Computed values

Substitutional Ti on the Ga site (Ti_Ga) in GaAs was studied in r2SCAN, where its Ti–As nearest-neighbour bond length for charge +1 equals 2.48 Å, its Ti displacement from the ideal lattice site, charge state +1 equals 0.10 Å, its Ti–As nearest-neighbour bond length for charge 0 equals 2.50 Å, its Ti displacement from the ideal lattice site, charge state 0 equals 0.10 Å, its Ti–As nearest-neighbour bond length for charge -1 equals 2.50 Å and its Ti displacement from the ideal lattice site, charge state -1 equals 0.03 Å.